nickel diselenide (NiSe₂) (space group P3̄m1, trigonal), nanosheet, 2 layers by HSE06+D3(BJ) => calculated bandgap energy 0.00 eV
Co₃Cu₂Al₂ (space group R3m, rhombohedral), (112̄0) facet, 3.9 Å film by DFT-r2SCAN => workfunction 4.22 eV
Sc5S2 (space group C2/c), (001) surface, 12.4 Å film by DFT-PBEsol => electronic density of states near the Fermi level (within about 0.2 eV) 1.222 states/eV per atom
niobium dicarbide (NbC₂) (space group P6₃/mmc, hexagonal) by MS-B86bl => calculated bandgap energy 0.00 eV
In₂MnZr₂S₆ (space group C2/m, monoclinic), (010) facet, 16.3 Å film by DFT-PBEsol (remark: not the ground state; doubtful) => workfunction 4.76 eV
IrFe₃Ru₅ (space group Imm2, orthorhombic) by PET-OMat-S (machine-learned potential) => G_VRH 158.5 GPa, Young's modulus (Voigt–Reuss–Hill average) 377.0 GPa, ω_max(Γ) of the simulation cell 256.9 cm-1, IrRu₈–IrFe₈ mixing energy (I4/mmm endmembers as reference) 14.56 meV/atom, Poisson's ratio (Hill) 0.189, aggregate compressional wave velocity VP 5.750 km/s
V₆RhCu (space group Pm3̄, cubic), neutral copper vacancy, 32-atom cell by DFT-HSE06 => electronic density of states near the Fermi level (within about 0.4 eV) 0.720 states/eV per atom
sulfur (S) (space group P3₂21, trigonal) by B3LYP => calculated bandgap energy 3.42 eV [lab value: S (Fddd): band gap = 2.5 eV]
Sc3InAl4N8 (space group Cm), Sn substituting for Al (site 4 of 4), 1 in 8 by r2SCAN+D3(BJ) => substitutional energy 4.25 eV
NiFe (space group I4₁/amd, tetragonal), (110) facet, 9.9 Å film by DFT-HSE06 (remark: doubtful: it includes the strain energy of another functional's geometry) => surface energy σ 2.02 J/m^2
La₃GeS₂ (space group Immm, orthorhombic), (001) facet, 6.3 Å film by DFT-r2SCAN => workfunction 2.12 eV
YTaGe (space group P4/nmm, tetragonal) by rev-vdW-DF2 => electronic density of states near the Fermi level (within about 0.4 eV) 0.751 states/eV per atom
V₂GaC (space group P6₃/mmc, hexagonal), (112̄0) facet, 4.4 Å film by DFT-r2SCAN => electronic density of states near the Fermi level (within about 0.2 eV) 0.445 states/eV per atom
Sr₂MgAu₄In₃ (space group C222, orthorhombic), gold-site cadmium (site 1 of 3), 1 in 12 by DFT-HSE06 => substitutional energy 0.40 eV
Ba₂PN₃ (space group Cmcm, orthorhombic), (110) facet, 5.5 Å film by DFT-r2SCAN => EA 1.61 eV
Pt₄Au₄MgAg₇ (space group R3m, rhombohedral) by EAM (force field) => compression modulus 145 GPa